Calculated properties

With DFT (r2SCAN), we obtain for GaZr4Ge3 (Pm, No. 6) an intraband plasma frequency of 3.04 eV, an rms band velocity at the Fermi level of 4.02 ×10⁵ m/s, an interconnect figure of merit ρλ of 22.9 ×10⁻¹⁶ Ω m², a ħω_p,min of 2.35 eV, a largest principal plasma frequency of 3.73 eV and a resistivity scaling figure of merit ρλ for the best axis of 15.4 ×10⁻¹⁶ Ω m².